Q: What does HSE give for δ′-niobium nitride?
A: The theoretical energy band gap is 0.00 eV.
Experimentally, NbN (δ, cubic, Fm-3m) has a band gap of 0 eV (a metal, no gap).

Q: What does DD-RSH-CAM give for monoclinic Ga2Al2NP3 (space group Cm) ((100) plane strained biaxially by +2%, remaining dimensions unchanged)?
A: The theoretical energy band gap is 1.20 eV.

Task: estimate the r2SCAN+D3(BJ) result for hexagonal NbW3Se6Te2 (space group P-6m2) (-1.6% uniaxial strain parallel to [1-100]).
Answer: theoretical energy band gap 0.00 eV

Task: estimate the rev-vdW-DF2 result for monoclinic FePdSe4 (space group C2/m) (120° spiral spin structure).
Answer: theoretical energy band gap 0.00 eV